Simulation summary

## orpiment (arsenious sulfide)
revTPSS results
formation energy: -0.14 eV per atom
observed: formation enthalpy = -83 kJ/mol (orpiment, single crystal, 298 K)